First-principles data

At the HSE06 on r²SCAN geometries level, an In atom (bonded to 6 O; 2.66 Å from the defect) at interstitial H (charge -1; as a hydroxyl; nearest metals Ga at 2.4 Å, In at 2.7 Å, In at 2.7 Å, In at 2.8 Å and In at 2.8 Å) in amorphous 2:1:1 indium-gallium-zinc oxide (remark: such values missed their lab check, which had only other elements; a learned potential made the glass; metals trap two of the electrons, and in HSE06 such forms are almost never as stable as charge +1) shows a ¹¹⁵In quadrupolar coupling constant C_Q of 287 MHz. At the LAK on r²SCAN geometries level, an In atom (bonded to 5 O at 2.08 to 2.24 Å) in a-InGaO (In:Ga = 2:1) (defect-free, quenched sample 1) (remark: such values missed their lab check, which had only other elements; a learned potential made the glass) shows a ¹¹⁵In quadrupolar coupling constant C_Q of 193 MHz.